Computed values

VW8 (I4/mmm, no. 139); DFT-r2SCAN; mean V Bader volume: 10.2 Å^3; mean W Bader volume: 16.3 Å^3
Ti3VIn2N2 (P3m1, no. 156); DFT-r2SCAN; mean Ti Bader volume: 10.3 Å^3; mean V Bader volume: 10.7 Å^3; mean In Bader volume: 23.9 Å^3; mean N Bader volume: 11.5 Å^3
NiCr2Te4 (Fd-3m, no. 227); DFT-r2SCAN; mean Ni Bader volume: 16.1 Å^3; mean Cr Bader volume: 12.2 Å^3; mean Te Bader volume: 32.5 Å^3
MgIrAuZn (Pmmm, no. 47); DFT-r2SCAN; mean Mg Bader volume: 5.0 Å^3; mean Ir Bader volume: 22.0 Å^3; mean Au Bader volume: 21.3 Å^3; mean Zn Bader volume: 11.7 Å^3